Simulation summary

Formula	Symmetry	System	Method	Remark	Result
tetragonal silver nickel telluride AgNi5Te8	I-4m2, tetragonal	point defect Ag(Ni)⁰ (4-fold site), supercell size: 28 atoms	GGA-PBEsol	-	density of states within about 0.4 eV of the Fermi level 0.603 states/eV per atom
tetragonal Mn3Co4Ga intermetallic	I4/mmm, tetragonal	(100) surface plane, 6.0 Å thick layer	PBEsol+DMFT	-	largest lasting moment of a d shell in the paramagnet 3.621 μB; largest instantaneous moment of a d shell 3.763 μB
monoclinic In2CuAgSe2Te2	C2, monoclinic	point defect V(Te)⁰, supercell size: 32 atoms	TPSSh	doubtful	calculated widest gap near the Fermi level 0.542 eV; calculated gap between filled and empty levels 0.542 eV
rhombohedral ordered Zr0.5Ti0.5C	R-3m, rhombohedral	(11-20) surface plane, 8.0 Å thick layer	HSE	doubtful: it includes the strain energy of another functional's geometry	surface energy 3.65 J/m²